With DFT (PBEsol), we obtain for W (space group Im-3m) (pure shear stress on the (123) plane in the [11-1] direction) (remark: not checked against measurements) an engineering shear strain at peak shear stress of 21 %. With RPBE, we obtain for SiC (space group F-43m) (pure shear stress on the (111) plane in the [11-2] direction) (remark: not checked against measurements; another distortion may set in much earlier) an engineering shear strain at peak shear stress of 45.5 %.